DFT results

amorphous SiO2 with 4.1 OH/nm², reaction O-[C6H15Si]* + Ru(EtCp)2 → O-Ru(EtCp)* + [C6H15Si]EtCp (Ru(EtCp)2 = bis(ethylcyclopentadienyl)ruthenium) at a full inhibitor layer of (tert-butyl)(dimethylamino)dimethylsilane (bound by SiMe2(tBu)(NMe2) + H* → SiC6H15* + C2H7N; 2.1 per nm²), less one molecule per cell,, 1.45 nm² supercell, gas pressure 10 Pa
functional: transition-state theory on r2SCAN+rVV10
remark: not checked against measurements; from a constrained structure, not a true saddle; one patch of a glass that a learned potential made; the slab has a lower form; with estimated vibrations
log10 of the pre-exponential factor for the reaction from the adsorbed state in s⁻¹ at 250 °C: 11.1
log10 of the first-order rate constant for reaction of the adsorbed species, in s⁻¹, at 250 °C: -37.8

bare Ru(0001) surface, reaction HfCp(NMe2)3 → Hf(C5H5)(NMe2)2* + NMe2* (HfCp(NMe2)3 = (cyclopentadienyl)tris(dimethylamido)hafnium) at a full inhibitor layer of (dimethylamino)trimethylsilane (bound by SiMe3(NMe2) → SiC5H14N* + ½ H2; 1.9 per nm²), 1.57 nm² supercell, gas pressure 10 Pa
functional: transition-state theory on rev-vdW-DF2//r2SCAN+rVV10
remark: not checked against measurements; from a constrained structure, not a true saddle; the inhibitors move aside, over an unknown barrier; with estimated vibrations
log10 of the first-order rate constant for reaction of the adsorbed species, in s⁻¹, at 250 °C: -12.8

hydroxylated wurtzite ZnO(0001), with 5.6 bridging OH per nm², reaction HfCl4 → HfCl3* + Cl* at a full inhibitor layer of (dimethylamino)trimethylsilane (bound by SiMe3(NMe2) + H* → SiC3H9* + C2H7N; 2.8 per nm²), 1.44 nm² cell
functional: rev-vdW-DF2//r2SCAN+rVV10
remark: not checked against measurements; a product has no bond to the surface, and might desorb; a surface atom is drawn up, over an unknown barrier; the polar slab has an unscreened field
reaction energy with the products still adsorbed, referenced to the separated reactants: -0.49 eV

clean C54-TiSi2(001) surface, reaction [C2H6N]* + Ru(tmm)(CO)3 → [C2H6N]Ru(tmm)(CO)2* + CO (Ru(tmm)(CO)3 = tricarbonyl(trimethylenemethane)ruthenium) at a full inhibitor layer of bis(dimethylamino)dimethylsilane (bound by SiMe2(NMe2)2 → SiC4H12N* + C2H6N*; 1.3 per nm²), cell footprint 1.57 nm²
functional: r2SCAN+rVV10
remark: not checked against measurements; a higher saddle may lie on the way; from a constrained structure, not a true saddle; the constraint may raise the top; the slab has a lower form; the true top may be higher
activation barrier relative to the adsorbed state: 4.10 eV

θ-phase TaN(0001) capped by one monolayer of NH in the next N positions, MoO2Cl2 adsorbed, cell footprint 0.89 nm²
functional: RPBE//r2SCAN+rVV10
remark: not checked against measurements; crowded by its periodic images; its electronic state is in doubt; the adsorbed molecule is an ion
molecular adsorption energy, E(surface + molecule) − E(surface) − E(molecule): -0.06 eV

(2×1)-reconstructed Si(100) with each dimer capped by one NH2 and one H (NH2 groups all on the same side of the row), reaction N-H* + MoOCl4 → N-MoOCl3* + HCl, cell footprint 1.18 nm²
functional: r2SCAN+rVV10
remark: this method missed its lab check on barriers; the path was followed in a higher electronic state
transition-state energy referenced to the reactants at infinite separation: -0.75 eV

bare Mo(110) surface, reaction C6H5* + H2 → C6H6 + H* at a full inhibitor layer of C6H6 (bound by C6H6 → C6H5* + ½ H2; 2.6 per nm²), 1.54 nm² supercell, gas pressure 10 Pa
functional: transition-state theory on rev-vdW-DF2//r2SCAN+rVV10
remark: r2SCAN+rVV10 missed its lab check on layers' densities and losses; a lower path may exist; the loss may only thin the layer
log10 of the net rate per site in s⁻¹ at 150 °C, ignoring competing reactions: -7.8
log10 of the net rate per site in s⁻¹ at 250 °C, ignoring competing reactions: -4.7
log10 of the net rate per site in s⁻¹ at 350 °C, ignoring competing reactions: -2.9
log10 of the net rate per site in s⁻¹ at 450 °C, ignoring competing reactions: -1.7

a-Si3N4 with an areal density of 4.3 per nm² for NH2 and 4.3 per nm² for NH, reaction Ru(tmm)(CO)3 → Ru(tmm)(CO)2* + CO (Ru(tmm)(CO)3 = tricarbonyl(trimethylenemethane)ruthenium) at a full inhibitor layer of pinacolborane (bound by HBpin + H* → BC6H12O2* + H2; 1.7 per nm²), cell footprint 1.16 nm²
functional: rev-vdW-DF2//r2SCAN+rVV10
remark: not checked against measurements; a spectator ligand has slipped on or left its metal; its edge-sharing tetrahedra may be unusually reactive; one patch of a glass that a learned potential made; the slab has a lower form
reaction energy with the products still adsorbed, referenced to the separated reactants: 1.84 eV
reaction energy from the separated reactants to the separated products: 2.04 eV

amorphous HfO2 with 6.7 OH/nm², reaction O-[C3H9Si]* + Hf(OiPr)4 → O-Hf(OiPr)3* + [C3H9Si]OiPr (Hf(OiPr)4 = tetraisopropoxohafnium) at a full inhibitor layer of (dimethylamino)trimethylsilane (bound by SiMe3(NMe2) + H* → SiC3H9* + C2H7N; 2.5 per nm²), less one molecule per cell,, cell footprint 1.19 nm²
functional: HSE06-D3(BJ)//r2SCAN+rVV10
remark: not checked against measurements; one patch of a glass that a learned potential made
reaction energy with the products still adsorbed, referenced to the separated reactants: -1.98 eV
reaction energy from the separated reactants to the separated products: -1.22 eV

bare TiC(100) versus amorphous SiO2 with 4.1 OH per nm², initial uptake of MoOCl4 with no inhibitor, precursor at 10 Pa
functional: transition-state theory on r2SCAN+rVV10 (no better than guessing on published processes)
remark: this method missed its lab check on sticking probabilities; first steps on ideal surfaces, not a film's selectivity; one patch of a glass that a learned potential made; the slab has a lower form; this approach missed its lab check on selectivity; uptake on TiC(100) may be too high
decimal log of the ratio of uptake rates on TiC(100) and on SiO2 at 250 °C: 1.2
decimal log of the ratio of uptake rates on TiC(100) and on SiO2 at 400 °C: 1.8
decimal log of the ratio of uptake rates on TiC(100) and on SiO2 at 550 °C: 2.3

Si0.5Ge0.5(100)(2×1) at 1 ML H coverage (one H on each dimer atom), MoCl5 adsorbed, cell footprint 1.22 nm²
functional: HSE06-D3(BJ)//r2SCAN+rVV10
remark: not checked against measurements; one random arrangement of the alloy
molecular adsorption energy, E(surface + molecule) − E(surface) − E(molecule): -1.08 eV

W(110) with a (2×1) overlayer of 0.5 ML O in threefold hollow sites, reaction Ru(tmm)(CO)3 → C7H5O3Ru* + H* (by C-H scission, on the surface's metal atoms; Ru(tmm)(CO)3 = tricarbonyl(trimethylenemethane)ruthenium), 1.13 nm² supercell, gas pressure 10 Pa
functional: transition-state theory on optB88-vdW//r2SCAN+rVV10
remark: r2SCAN+rVV10 missed its lab check on sticking probabilities; a bond of the adsorbed molecule is much longer than in the gas; a lower, reacted state exists; a structure isn't fully relaxed; assumes that the H is carried off; the saddle may be that of another motion
log10 of the net rate per site in s⁻¹ at 150 °C, ignoring competing reactions: -2.2
log10 of the net rate per site in s⁻¹ at 250 °C, ignoring competing reactions: -2.0
log10 of the net rate per site in s⁻¹ at 350 °C, ignoring competing reactions: -1.8
log10 of the net rate per site in s⁻¹ at 450 °C, ignoring competing reactions: -1.6

clean TiN(100), reaction [C2H5S]* + Ru(EtCp)2 → EtCp* + [C2H5S]Ru(EtCp) (Ru(EtCp)2 = bis(ethylcyclopentadienyl)ruthenium) at a full inhibitor layer of diethyl sulfide (bound by Et2S → C2H5S* + C2H5*; 2.2 per nm²), less one molecule per cell,, 1.78 nm² supercell, gas pressure 10 Pa
functional: transition-state theory on optB88-vdW//r2SCAN+rVV10
remark: not checked against measurements; no saddle was found; the products lie above the transition state; with estimated vibrations
log10 of the net rate per site in s⁻¹ at 150 °C, ignoring competing reactions: -24.5
log10 of the net rate per site in s⁻¹ at 250 °C, ignoring competing reactions: -18.6
log10 of the net rate per site in s⁻¹ at 350 °C, ignoring competing reactions: -15.1

bare Cu(111) surface, reaction HfCp(NMe2)3 → Hf(C5H5)(NMe2)2* + NMe2* (HfCp(NMe2)3 = (cyclopentadienyl)tris(dimethylamido)hafnium) at a full inhibitor layer of thiophene (bound by thiophene → C4H3S* + ½ H2; 4.7 per nm²), less one molecule per cell,, cell footprint 1.48 nm²
functional: r2SCAN+rVV10
remark: a surface atom is drawn up, over an unknown barrier; an unconfirmed saddle; the inhibitors move aside, over an unknown barrier
q_Bader of the reacting Hf atom at the transition state: 2.27 e
q_Bader of the reacting N atom at the transition state: -1.17 e

amorphous Al2O3 with 7.2 OH/nm², reaction O-[C4H11Si]* + MoO2Cl2 → O-MoOCl2(O[C4H11Si])* at a full inhibitor layer of butylsilane (bound by SiH3(nBu) + H* → SiC4H11* + H2; 2.7 per nm²), less one molecule per cell,, cell footprint 1.11 nm²
functional: r2SCAN+rVV10
remark: an unconfirmed saddle; one patch of a glass that a learned potential made; the slab has a lower form
shorter reacting Si-O distance at the transition state: 1.84 Å
transition-state Si-O distance of the reacting pairs, longer of the two: 1.92 Å
transition-state Mo–O distance (reacting atoms): 2.04 Å

OH-terminated a-MoO3 (4.1 OH/nm²) as a model for molybdenum native oxide, reaction Ru(tmm)(CO)3 → Ru(tmm)(CO)2* + CO (Ru(tmm)(CO)3 = tricarbonyl(trimethylenemethane)ruthenium) at a full inhibitor layer of bis(dimethylamino)dimethylsilane (bound by SiMe2(NMe2)2 + H* → SiC4H12N* + C2H7N; 2.0 per nm²), cell footprint 1.46 nm²
functional: HSE06-D3(BJ)//r2SCAN+rVV10
remark: not checked against measurements; a structure isn't fully relaxed; from a constrained structure, not a true saddle; one patch of a glass that a learned potential made
transition-state energy referenced to the reactants at infinite separation: 1.62 eV
activation barrier relative to the adsorbed state: 2.17 eV
ETS(inhibited) − ETS(uninhibited), each at its best site: 0.59 eV

bare Pt(111) surface, reaction C5H4N* + H2 → pyridine + H* at a full inhibitor layer of pyridine (bound by pyridine → C5H4N* + ½ H2; 4.2 per nm²), cell footprint 1.67 nm²
functional: RPBE//r2SCAN+rVV10
remark: r2SCAN+rVV10 missed its lab check on layers' densities and losses
by-product desorption energy: -0.63 eV

bare NiSi(010), in the setting Pnma, whose b is the shortest axis, reaction C4H9S* → C4H9* + S* at a full inhibitor layer of butanethiol (bound by BuSH → C4H9S* + H*; 4.4 per nm²), 1.13 nm² cell
functional: transition-state theory on rev-vdW-DF2//r2SCAN+rVV10
remark: r2SCAN+rVV10 missed its lab check on layers' densities and losses; a lower path may exist; the loss may only thin the layer; the product can fall back, so it assumes a further step that takes 1 s; the products may lie far above their lowest places; the slab has a lower form; with estimated vibrations
log10 of the net rate per site in s⁻¹ at 150 °C, ignoring competing reactions: 0.0
log10 of the net rate per site in s⁻¹ at 250 °C, ignoring competing reactions: 0.0
log10 of the net rate per site in s⁻¹ at 350 °C, ignoring competing reactions: 0.0
log10 of the net rate per site in s⁻¹ at 450 °C, ignoring competing reactions: 0.0

amorphous WO3 with 4.1 OH per nm² (a model of tungsten's native oxide), carrying the product of O-H* + Ru(cymene)(chd) → O-Ru(chd)(cymene·H)*, reaction Ru(chd)(cymene·H)* + H2 → RuH(chd)* + cymene·H2 (with further changes of bonds), 1.46 nm² cell
functional: rev-vdW-DF2//r2SCAN+rVV10
remark: not checked against measurements; one patch of a glass that a learned potential made; other bonds change too
reaction energy with the products still adsorbed, referenced to the separated reactants: -0.26 eV
reaction energy from the separated reactants to the separated products: 1.22 eV
by-product desorption energy: 1.48 eV

amorphous InGaZnO4 with 6.9 OH/nm², reaction O-H* + Hf(OtBu)4 → O-Hf(OtBu)3* + tBuOH (Hf(OtBu)4 = tetrakis(tert-butoxo)hafnium), cell footprint 2.33 nm²
functional: rev-vdW-DF2//r2SCAN+rVV10
remark: not checked against measurements; one patch of a glass that a learned potential made; the slab has a lower form
reaction energy with the products still adsorbed, referenced to the separated reactants: -2.12 eV
reaction energy from the separated reactants to the separated products: -1.61 eV
by-product desorption energy: 0.51 eV

hydroxylated hexagonal La2O3(0001), with 10.0 OH per nm², reaction O-H* + Ru(EtCp)2 → O-Ru(EtCp)* + EtCpH (Ru(EtCp)2 = bis(ethylcyclopentadienyl)ruthenium) at a full inhibitor layer of butanethiol (bound by BuSH + OH* → C4H9S* + H2O; 5.8 per nm²), less one molecule per cell,, 1.20 nm² cell
functional: r2SCAN+rVV10
remark: not checked against measurements; from a constrained structure, not a true saddle; the slab has a lower form; the surface has many forms, and lower ones may exist
transition-state energy referenced to the reactants at infinite separation: 6.34 eV
activation barrier relative to the adsorbed state: 7.14 eV
ETS(inhibited) − ETS(uninhibited), each at its best site: 5.04 eV

bare Co(0001) surface, reaction Hf(NMe2)4 → Hf(NMe2)3* + NMe2* (Hf(NMe2)4 = tetrakis(dimethylamido)hafnium) at a full inhibitor layer of butanal (bound by butanal → C4H7O* + ½ H2; 6.1 per nm²), cell footprint 1.47 nm²
functional: rev-vdW-DF2//r2SCAN+rVV10
remark: not checked against measurements; a structure isn't fully relaxed; from a constrained structure, not a true saddle
transition-state energy referenced to the reactants at infinite separation: 5.69 eV
activation barrier relative to the adsorbed state: 6.20 eV

Cu2O(100) with 5.6 bridging OH per nm² (a model of copper's native oxide), reaction [C2H3O2]* + HfCl4 → Cl* + [C2H3O2]HfCl3* at a full inhibitor layer of acetic acid (bound by AcOH + OH* → C2H3O2* + H2O; 5.6 per nm²), 1.43 nm² cell, gas at 10 Pa
functional: transition-state theory on HSE06-D3(BJ)//r2SCAN+rVV10
remark: not checked against measurements; from a constrained structure, not a true saddle; in the adsorbed product the ligand only bridges to the surface; the product can fall back, so it assumes a further step that takes 1 s; the top lies beyond the product, and no barrier on the way was located; with estimated vibrations
log10 of the net rate per site in s⁻¹ at 250 °C, ignoring competing reactions: -4.1

amorphous Si2N2O with 1.7 NH2, 3.4 OH and 3.4 NH per nm², reaction N-H* + RuCp2 → N-Ru(C5H5)* + CpH (RuCp2 = bis(cyclopentadienyl)ruthenium), 1.18 nm² cell
functional: r2SCAN+rVV10
remark: its edge-sharing tetrahedra may be unusually reactive; one patch of a glass that a learned potential made; the slab has a lower form
Ru–N bond length of the newly formed bond in the product: 1.96 Å

clean NiAl(110), full inhibitor layer of butanethiol (bound by BuSH → C4H9S* + ½ H2), surface cell area 0.92 nm², 6.5 molecules nm⁻²
functional: r2SCAN+rVV10
mean d(S-Ni) of the bonds to the surface: 2.26 Å
mean d(S-Al) of the bonds to the surface: 2.51 Å
Bader charge of the largest adsorbed moiety of a molecule, averaged over the molecules: -0.69 e
Δμ per cell vs. the uninhibited surface (positive for positive end outward): 1.14 e Å

bare Rh(111) surface, reaction Ru(tmm)(CO)3 → C7H5O3Ru* + H* (by C-H scission; Ru(tmm)(CO)3 = tricarbonyl(trimethylenemethane)ruthenium) at a full inhibitor layer of (dimethylamino)trimethylsilane (bound by SiMe3(NMe2) → SiC5H14N* + ½ H2; 2.0 per nm²), less one molecule per cell,, cell footprint 0.99 nm²
functional: optB88-vdW//r2SCAN+rVV10
remark: not checked against measurements; crowded by its periodic images; its electronic state is in doubt; r2SCAN+rVV10's magnetism here may be an artefact
activation barrier relative to the adsorbed state: 0.49 eV

hydroxylated monoclinic ZrO2(-111), with 4.5 bridging OH per nm², reaction [C2H5O]* + MoCl5 → Cl* + [C2H5O]MoCl4 at a full inhibitor layer of ethanol (bound by EtOH + OH* → C2H5O* + H2O; 4.5 per nm²), 1.33 nm² cell
functional: rev-vdW-DF2//r2SCAN+rVV10
remark: not checked against measurements
reaction energy from the separated reactants to the separated products: -0.54 eV